pristine amorphous HfO2, reaction O-[C3H9Si]* + Hf(NMe2)4 → O-Hf(NMe2)3* + [C3H9Si]NMe2 (Hf(NMe2)4 = tetrakis(dimethylamido)hafnium) at a full inhibitor layer of (dimethylamino)trimethylsilane (bound by SiMe3(NMe2) → SiC3H9* + C2H6N*; 0.8 per nm²), supercell area 1.19 nm², p_gas = 10 Pa | transition-state theory on r²SCAN+rVV10 (remark: not checked against measurements; one patch of a glass that a learned potential made; with estimated vibrations) | kB T² d ln k/dT for the reaction from the adsorbed state at 250 °C 1.40 eV | log10 of the forward prefactor in s⁻¹ at 250 °C, with the adsorbed state as the initial state 13.1 | log10(k/s⁻¹) from the adsorbed state at 250 °C -0.4 | log10 of the back-reaction rate constant in s⁻¹ at 250 °C -1.0 | log10 of the probability of reaction per gas-surface collision at 250 °C -7.1